3C-SiC, B interstitial defect (B$_{i}$), defects of charge +1 at 1 × 10²⁰ cm⁻³, no scattering by free electrons or holes | PBEsol (partly with r²SCAN force constants) + T-matrix and Boltzmann transport (remark: the same calculation in r2SCAN missed its lab check on dopants that give free carriers; the defect's scattering is probably a little low; from a small supercell, whose images affect the defect strongly) | mean defect-induced phonon scattering rate at 2 THz 0.095 ns⁻¹ | mean defect-induced phonon scattering rate at 3 THz 0.55 ns⁻¹ | mean defect-induced phonon scattering rate at 4 THz 2.1 ns⁻¹ | mean defect-induced phonon scattering rate at 6 THz 25 ns⁻¹ | mean defect-induced phonon scattering rate at 8 THz 100 ns⁻¹ | mean defect-induced phonon scattering rate at 12 THz 120 ns⁻¹
monoclinic Ga$_{2}$O$_{3}$, Ta incorporated on the Ga sublattice (Ta$_{Ga}$), octahedral Ga site, +2 charge state, free-carrier scattering neglected, defect concentration 1×10²⁰ cm⁻³ | r²SCAN + T-matrix and Boltzmann transport (remark: this method missed its lab check on dopants that give free carriers; the defect's scattering is probably a little low) | mean defect-induced phonon scattering rate at 1.5 THz 6.8 ns⁻¹ | mean defect-induced phonon scattering rate at 2 THz 65 ns⁻¹ | mean defect-induced phonon scattering rate at 3 THz 160 ns⁻¹ | mean defect-induced phonon scattering rate at 4 THz 96 ns⁻¹ | mean defect-induced phonon scattering rate at 6 THz 85 ns⁻¹